DFT results

PBEsol on rescaled r²SCAN geometries gives a freestanding 1.14 nm thick membrane with (110) surface orientation, made of copper (Cu) [#225] (9 atomic planes, ordered array of 5.5 F adatoms per nm² on the upper surface) (remark: this method missed its lab check on elements' work functions) a (Φ_top + Φ_bottom)/2 of 5.40 eV. DFT-r2SCAN gives a freestanding 0.49 nm thick membrane with (111) surface orientation, made of triniobium aluminide (Nb3Al) [#223] (7-layer slab, Al-terminated on both sides) (remark: this method missed its lab check on elements' work functions) a Φ of 3.77 eV. rev-vdW-DF2 gives CH2CHCH2/NiAl(100) adlayer system with Al termination (supercell area of 1.0 nm²) a work function at an adsorbate density of 4.0 nm⁻² of 4.28 eV, a mean Bader charge per adsorbate at 4.0 per nm² of -1.64 e, a work function at an adsorbate density of 5.0 nm⁻² of 4.43 eV, a mean Bader charge per adsorbate at 5.0 per nm² of -1.43 e, a work function at an adsorbate density of 6.0 nm⁻² of 4.53 eV and a mean Bader charge per adsorbate at 6.0 per nm² of -1.11 e. RPBE on rescaled r²SCAN geometries predicts that a freestanding 0.74 nm thick membrane with (100) surface orientation, made of dinickel silicide (Ni2Si) [#62] (18 atomic planes, both surfaces truncated at the Ni plane 0.63 Å above the next Ni plane) (remark: this method missed its lab check on elements' work functions) has a Φ of 4.52 eV. PBEsol on rescaled r²SCAN geometries predicts that a freestanding 1.05-nm-diameter nanowire oriented along the [100] direction of Al3Hf [#139] (D0₂₂ phase, 20 atoms per 1D unit cell, Al15Hf5) (remark: this method missed its lab check on elements' work functions; partly reconstructed from the ideal cut) has a Φ of 4.04 eV. RPBE//r²SCAN+rVV10 gives initially bare Al(100), after adsorbing 0.8 S per nm² (1.27 nm² cell) (remark: r2SCAN+rVV10 missed its lab check on level shifts) an electron work function of 4.29 eV and a shift in work function (ΔΦ) caused by the surface modification of 0.05 eV. r²SCAN+rVV10 gives NbN(100), initially unterminated, after 5.2 N/nm² were exchanged for 3 Cl each (0.78 nm² supercell) (remark: a rebuilt layer, which a real surface needn't reach; the slab may be too thin) an electron work function of 5.51 eV and a shift in work function (ΔΦ) caused by the surface modification of 2.33 eV. RPBE on rescaled r²SCAN geometries predicts that a free-standing 2.95 nm thick (110) film of WSi2 [I4/mmm] (13 atomic layers) (remark: this method missed its lab check on elements' work functions) has a Φ of 4.16 eV. rev-vdW-DF2 predicts that an adlayer of C2H5 on Al/Cu-terminated η2-CuAl(001) (axes b < c < a) (1.23 nm² cell) has a work function at an adsorbate density of 4.1 nm⁻² of 4.33 eV, a mean Bader charge per adsorbate at 4.1 per nm² of -0.70 e, a work function at an adsorbate density of 4.9 nm⁻² of 4.46 eV, a mean Bader charge per adsorbate at 4.9 per nm² of -0.69 e, a work function at an adsorbate density of 5.7 nm⁻² of 4.49 eV and a mean Bader charge per adsorbate at 5.7 per nm² of -0.68 e. rev-vdW-DF2 gives an adlayer of CH3 on Ir(100) (1.19 nm² cell) (remark: at best metastable in rev-vdW-DF2; a forced packing, past saturation; lies above a mixture of thinner and denser layers in rev-vdW-DF2) a work function at an adsorbate density of 12.6 nm⁻² of 4.58 eV and a mean Bader charge per adsorbate at 12.6 per nm² of -0.13 e. RPBE on rescaled r²SCAN geometries gives a freestanding 1.13 nm thick membrane with (11-20) surface orientation, made of molybdenum phosphide (MoP) [#187] (7 atomic planes, ordered array of 5.6 N adatoms per nm² on the upper surface) (remark: this method missed its lab check on elements' work functions) a (Φ_top + Φ_bottom)/2 of 4.72 eV. r²SCAN+rVV10 predicts that initially bare Ag(111), after adsorbing 3.5 N per nm² (0.86 nm² cell) (remark: a rebuilt layer, which a real surface needn't reach; this method missed its lab check on level shifts) has an electron work function of 4.91 eV and a shift in work function (ΔΦ) caused by the surface modification of 0.41 eV.